First-principles data

amorphous SiO₂ with 4.1 OH per 100 Å² of surface, reaction [C4H7O2]* + Hf(NMe2)4 → NMe2* + [C4H7O2]Hf(NMe2)3 (Hf(NMe2)4 = tetrakis(dimethylamido)hafnium) at a full inhibitor layer of butanoic acid (bound by nPrCOOH + OH* → C4H7O2* + H2O; 3.4 per nm²), A = 1.45 nm² per cell by optB88-vdW//r2SCAN+rVV10 (remark: not checked against measurements; an unconfirmed saddle; one patch of a glass that a learned potential made; the slab has a lower form) → E_TS relative to the separated reactants 0.31 eV, activation energy E_a referenced to the adsorbed state 1.49 eV